DFT results

DFT (r2SCAN) predicts that WPd3Cu2 (P4/mmm, no. 123) has a theoretical density of 12.60 g cm⁻³, an average nearest-neighbour interatomic distance of 2.634 Å, a cell length a of 2.782 Å, a c-axis length of 10.73 Å and a mean distance d_avg of the 12 nearest atoms from the Pd site of 2.700 Å.
DFT (PBEsol) gives LuSc3Ti2Co6 (Cm, no. 8) a theoretical density of 7.365 g cm⁻³, an average nearest-neighbour interatomic distance of 2.551 Å, a cell length a of 8.688 Å, a unit-cell edge length b of 6.053 Å, a c-axis length of 6.863 Å and a lattice angle β of the conventional cell of 108.5 °.
DFT (r2SCAN) gives Hg2OTe (I-42d, no. 122) a theoretical density of 9.067 g cm⁻³, an average nearest-neighbour interatomic distance of 2.423 Å, a cell length a of 5.847 Å, a c-axis length of 11.67 Å and a mean distance d_avg of the 2 nearest atoms from the Hg site of 2.283 Å.
DFT (r2SCAN) predicts that Al5As3Bi2 (R3m, no. 160) has a theoretical density of 4.903 g cm⁻³, an average nearest-neighbour interatomic distance of 2.518 Å, a cell length a of 4.201 Å, a c-axis length of 51.70 Å and a mean distance d_avg of the 4 nearest atoms from the Bi site of 2.673 Å.
DFT (r2SCAN) gives BaCaSi (Pnma, no. 62) a theoretical density of 3.438 g cm⁻³, an average nearest-neighbour interatomic distance of 3.193 Å, a cell length a of 8.568 Å, a unit-cell edge length b of 5.076 Å, a c-axis length of 9.129 Å and a mean distance d_avg of the 4 nearest atoms from the Ca site of 3.111 Å.
hybrid DFT (HSE06) predicts that Al3GaAsSb3 (Pmm2) has a theoretical density of 4.441 g cm⁻³, an average nearest-neighbour interatomic distance of 2.572 Å, a cell length a of 4.280 Å, a unit-cell edge length b of 8.562 Å, a c-axis length of 6.029 Å and a mean interatomic distance between gallium and its 4 nearest neighbouring atoms of 2.593 Å.
DFT (r2SCAN) predicts that CaPdAuGa (R3m, no. 160) has a theoretical density of 8.249 g cm⁻³, an average nearest-neighbour interatomic distance of 2.703 Å, a cell length a of 4.425 Å, a c-axis length of 14.71 Å and a mean distance d_avg of the 10 nearest atoms from the Au site of 2.894 Å.
DFT (PBEsol) predicts that ordered Ti0.5Hf0.5Ir (P4/mmm, no. 123) has a theoretical density of 16.13 g cm⁻³, an average nearest-neighbour interatomic distance of 2.695 Å, a cell length a of 2.987 Å, a c-axis length of 7.046 Å and a mean distance d_avg of the 14 nearest atoms from the Ti site of 2.864 Å.
DFT (r2SCAN) predicts that Ta5W (P-3m1, no. 164) has a theoretical density of 17.11 g cm⁻³, an average nearest-neighbour interatomic distance of 2.824 Å, a cell length a of 4.635 Å, a c-axis length of 5.679 Å and a mean distance d_avg of the 8 nearest atoms from the W site of 2.827 Å.
DFT (r2SCAN) gives MgZn3O4 (Pmm2) a theoretical density of 5.005 g cm⁻³, an average nearest-neighbour interatomic distance of 1.967 Å, a cell length a of 3.228 Å, a unit-cell edge length b of 6.441 Å, a c-axis length of 4.539 Å and a mean distance d_avg of the 4 nearest atoms from the O site of 1.972 Å.
DFT (r2SCAN) predicts that Ba2SnF6 (Immm, no. 71) has a theoretical density of 5.025 g cm⁻³, an average nearest-neighbour interatomic distance of 2.569 Å, a cell length a of 4.310 Å, a unit-cell edge length b of 6.069 Å, a c-axis length of 12.82 Å and a mean distance d_avg of the 8 nearest atoms from the Sn site of 2.555 Å.
DFT (r2SCAN) gives HfZrO4 (P-4m2) (1 + 1 superlattice) a theoretical density of 8.249 g cm⁻³, an average nearest-neighbour interatomic distance of 2.067 Å, a cell length a of 3.589 Å, a c-axis length of 5.215 Å, a mean interatomic distance between zirconium and its 4 nearest neighbouring atoms of 2.070 Å and a mean interatomic distance between hafnium and its 4 nearest neighbouring atoms of 2.063 Å.
DFT (r2SCAN) predicts that ordered Zn0.5Cd1.5InPN4 (P1, no. 1) has a theoretical density of 6.479 g cm⁻³, an average nearest-neighbour interatomic distance of 1.846 Å, a cell length a of 5.438 Å, a unit-cell edge length b of 5.877 Å, a c-axis length of 6.466 Å and a mean interatomic distance between zinc and its 4 nearest neighbouring atoms of 2.072 Å.
DFT (r2SCAN) predicts that Y2PdTe (R-3m, no. 166) has a theoretical density of 6.305 g cm⁻³, an average nearest-neighbour interatomic distance of 2.938 Å, a cell length a of 4.145 Å, a c-axis length of 21.86 Å and a mean distance d_avg of the 6 nearest atoms from the Pd site of 2.861 Å.
DFT (r2SCAN) predicts that Ga4NAs2Bi (I-42m, no. 121) has a theoretical density of 6.470 g cm⁻³, an average nearest-neighbour interatomic distance of 2.206 Å, a cell length a of 5.582 Å, a c-axis length of 10.74 Å and a mean distance d_avg of the 4 nearest atoms from the Bi site of 2.701 Å.
hybrid DFT (HSE06) predicts that cubic double perovskite Cs2KInCl6 has a theoretical density of 3.094 g cm⁻³, an average nearest-neighbour interatomic distance of 2.852 Å, a cell length a of 11.07 Å and a mean distance d_avg of the 6 nearest atoms from the In site of 2.523 Å.